First-principles data

Li3LuBr6 [C2], neutral Lu vacancy, 50-atom cell
functional: rev-vdW-DF2
total magnetic moment per cell: 1 μ_B
largest single-site spin moment (m_max): 0.181 μ_B